According to GGA-PBEsol, ScAuIn (space group P-62m) has a bulk modulus B of 106 GPa.